Computed values

Crystal	Symmetry	Functional	Energy at which direct absorption first reaches 1 per micrometre [eV]	Calculated offset of the absorption onset above the band gap [eV]	Energy at which direct absorption first reaches 10 per micrometre [eV]	α_direct at λ = 589 nm [per μm]	Photovoltaic efficiency limit of a 0.5 μm film from direct optical transitions [%]
trigonal TlV(SO4)2	P-3	r2SCAN+U shifted to the HSE06 gap	3.47	0.19	5.06	0.00	0.9
orthorhombic Rb5SbS4Br2	Amm2	r2SCAN+rVV10 shifted to the HSE06 gap	3.76	0.27	4.17	0.00	0.4
TlIO4	I41/a	r2SCAN shifted to the HSE06 gap	3.34	0.16	3.47	0.00	1.9
Rb3SrZn2F9	P-3m1	r2SCAN shifted to the HSE06 gap	7.88	0.79	8.78	0.00	0.0
trigonal Ba3Sc2NpO9	P-3m1	r2SCAN shifted to the HSE06 gap	3.99	0.36	4.42	0.00	0.0
triclinic TlBi2Cl7	P-1	r2SCAN shifted to the HSE06 gap + spin-orbit coupling	3.42	0.08	3.67	0.00	1.5
trigonal GdCrSeO6	P-31c	r2SCAN+U shifted to the HSE06 gap	3.92	0.11	4.20	0.00	0.1
triclinic C12H10BiBr3N2	P-1	r2SCAN+rVV10 shifted to the HSE06 gap	3.08	0.12	3.25	0.00	3.5